compound; symmetry; method; hole effective mass (harmonic mean over directions) [mₑ]
Al₆N₅P; P-6m2; DFT-LDA; 1.541